Calculated properties

Ge-substituted perovskite SrZrO₃ (1 Ge on Zr sites per 8 formula units), P1̄, cell relaxed at zero pressure, pseudocubic frame with a ≤ b ≤ c
functional: DFT (LDA)
remark: the same calculation in PBEsol on the r2SCAN+rVV10 structure missed its lab check
optical permittivity along a: 4.62
optical permittivity along b: 4.64
optical permittivity along c: 4.65